Simulation summary

Task: estimate the r2SCAN ΔSCF on r2SCAN+rVV10 geometries result for a surface Zn atom (bonded to 3 O, and to Cl of the adsorbate; 1.6 Å below the adsorbate-free surface's top heavy atom) beside intact adsorbed TiCl4 on clean amorphous InGaZnO$_{4}$ surface (0.86 nm⁻² coverage) (remark: its lab check passed, but had no case like this; one small patch, and a learned potential made the glass).
Answer: core-level Zn 2p3/2 binding-energy shift (relative to the substrate's own line) 0.51 eV, initial-state part of the Zn 2p3/2 shift (relative to the substrate's own line) 0.54 eV and final-state (screening) part of the Zn 2p3/2 shift (relative to the substrate's own line) -0.03 eV

Q: What does HSE06 ΔSCF on r2SCAN+rVV10 geometries give for a surface Zn atom (bonded to 4 O; 2.6 Å below the surface's top heavy atom; one of 8 alike) of hydroxylated wurtzite ZnO(10-10), with 3.0 terminal OH, 3.0 bridging OH and 3.0 H2O per nm²?
A: The core-level Zn 2p3/2 binding-energy shift (relative to the substrate's own line) is 0.23 eV.